We ran BLYP on tetragonal Ba2YO3F (#129) and found that its Hill shear modulus is 33.22 GPa, its Hill Young's modulus EH is 86.83 GPa, its single-crystal elastic constant C11 is 122.7 GPa, its single-crystal elastic constant C12 is 48.78 GPa and its single-crystal elastic constant C13 is 51.29 GPa.

We ran PET-MAD-S 1.6 (machine-learned potential) on orthorhombic SnTiS2Te2 (#44) and found that its Hill shear modulus is 13.85 GPa, its Hill Young's modulus EH is 36.36 GPa, its highest zone-center phonon frequency of the computed cell is 338.3 1/cm, its Poisson's ratio (Voigt–Reuss–Hill average) is 0.312, its polycrystalline longitudinal elastic wave velocity vl is 3.172 km/s and its transverse wave speed cT in a polycrystalline solid is 1.657 km/s.